Computed values

P-4m2 AlInP2(100) [zincblende (110)] on F-43m ZnSe(110) by hybrid DFT (HSE06) (remark: not checked against measurements) → valence band step from ZnSe to AlInP₂ 0.54 eV, conduction band step from ZnSe to AlInP₂ 0.38 eV